{"compound": "CdHfIn2O4", "space_group": "P-3m1, #164", "method": "DFT (LDA)", "remark": "doubtful: it includes the strain energy of another functional's geometry", "E_form [eV atom⁻¹]": -1.8}
{"compound": "CoNi7Al8", "space_group": "Pmmm", "method": "BLYP", "remark": "doubtful: it includes the strain energy of another functional's geometry", "E_form [eV atom⁻¹]": -0.6}
{"compound": "PbSe2SnTe", "system": "freestanding sheet", "method": "rVV10", "E_form [eV atom⁻¹]": -0.2}
{"compound": "AuTh", "space_group": "Cmcm, #63", "method": "r2SCAN+SOC", "remark": "doubtful: it includes the strain energy of another functional's geometry", "E_form [eV atom⁻¹]": -0.7}
{"compound": "GeSeSnTe", "space_group": "Pmm2, #25", "method": "DFT-PBEsol", "E_form [eV atom⁻¹]": -0.2}
{"compound": "Ge2ZrTiO6", "space_group": "I4mm", "method": "DFT-r2SCAN", "E_form [eV atom⁻¹]": -2.3}
{"compound": "CuPt-ordered Ga0.5Al0.5As", "method": "PET-OMAD-S (machine-learned potential)", "E_form [eV atom⁻¹]": -0.2}
{"compound": "CuO4Sn2Zn", "space_group": "P4mm, #99", "method": "DFT-PBE", "E_form [eV atom⁻¹]": -1.1}
{"compound": "Fe3Mn", "space_group": "P-6m2, #187", "method": "DFT-PBEsol", "remark": "doubtful", "E_form [eV atom⁻¹]": 0.0}
{"compound": "Ga2InN3", "space_group": "C2221, #20", "method": "DFT-PBE", "remark": "doubtful: it includes the strain energy of another functional's geometry", "E_form [eV atom⁻¹]": -0.2}
{"compound": "CrF3", "space_group": "R-3c", "system": "spins ferromagnetic", "method": "rSCAN", "remark": "doubtful: it includes the strain energy of another functional's geometry", "E_form [eV atom⁻¹]": -3.1, "measured": "CrF3 (R-3c): formation enthalpy = -3 eV/atom (298 K)"}
{"compound": "AuLa4LiO8", "space_group": "Cmmm, #65", "method": "DFT (LDA)", "E_form [eV atom⁻¹]": -3.0}
{"compound": "Cd5HgSe8Zn2", "space_group": "P3m1, #156", "method": "DFT-PBE", "E_form [eV atom⁻¹]": -0.6}
{"compound": "Ga2BP3", "space_group": "P3m1", "method": "MACE-MPA-0 (machine-learned potential)", "E_form [eV atom⁻¹]": -0.2}
{"compound": "Al4As2PSb", "space_group": "Pm, #6", "method": "PBE+D3", "E_form [eV atom⁻¹]": -0.4}
{"compound": "ordered AlP0.5Sb0.5", "space_group": "R3m, #160", "method": "DFT-PBEsol", "E_form [eV atom⁻¹]": -0.3}
{"compound": "Ge5Si5Sn2", "space_group": "Pm, #6", "method": "r2SCAN+rVV10", "remark": "doubtful: it includes the strain energy of another functional's geometry", "E_form [eV atom⁻¹]": 0.1}
{"compound": "Cu3IrTi4", "space_group": "P4/mmm, #123", "method": "RPBE", "E_form [eV atom⁻¹]": -0.3}
{"compound": "Co2Mn3NiSi6", "space_group": "Cmmm, #65", "method": "MACE-MPA-0 (machine-learned potential)", "E_form [eV atom⁻¹]": -0.3}
{"compound": "AlGa2InS6", "space_group": "R3, #146", "method": "PBE+D3(BJ)", "E_form [eV atom⁻¹]": -0.8}
{"compound": "AuNaO8Re2", "space_group": "I-4, #82", "method": "DFT-PBEsol", "E_form [eV atom⁻¹]": -1.4}
{"compound": "GaRbTe2", "space_group": "P63/mmc, #194", "method": "DFT-r2SCAN", "E_form [eV atom⁻¹]": -0.6}
{"compound": "CoIrNiTi", "space_group": "Pmmm, #47", "method": "SevenNet-l3i5 (machine-learned potential)", "E_form [eV atom⁻¹]": -0.5}
{"compound": "AlO6ScY2", "space_group": "I4/m, #87", "method": "MACE-MPA-0 (machine-learned potential)", "E_form [eV atom⁻¹]": -3.4}
{"compound": "Ba2O6SnZr", "space_group": "P4/mmm, #123", "method": "LAK", "remark": "doubtful: it includes the strain energy of another functional's geometry", "E_form [eV atom⁻¹]": -3.1}
{"compound": "TiTaCSi", "space_group": "R3m", "method": "RPBE", "remark": "doubtful: it includes the strain energy of another functional's geometry", "E_form [eV atom⁻¹]": -0.6}
{"compound": "HfN6Ti5", "space_group": "P-31m, #162", "method": "DFT-PBE", "E_form [eV atom⁻¹]": -1.4}
{"compound": "VZn2Ge", "space_group": "P4/mmm", "method": "DFT-PBE", "E_form [eV atom⁻¹]": 0.0}
{"compound": "Nb2P3Ta", "space_group": "Cm, #8", "method": "DFT-PBEsol", "E_form [eV atom⁻¹]": -1.1}
{"compound": "39R-CSi", "space_group": "R3m, #160", "method": "PET-MAD-S 1.6 (machine-learned potential)", "E_form [eV atom⁻¹]": -0.3, "measured": "CSi (β, cubic, F-43m): formation enthalpy = -65.3 kJ/mol, or -0.338 eV/atom (298 K)"}
{"compound": "MoTi", "space_group": "Cmmm, #65", "method": "DFT-PBEsol", "remark": "doubtful: it includes the strain energy of another functional's geometry", "E_form [eV atom⁻¹]": -0.1}
{"compound": "Nb2VMn8Al", "space_group": "P3m1", "method": "DFT-PBE", "E_form [eV atom⁻¹]": -0.2}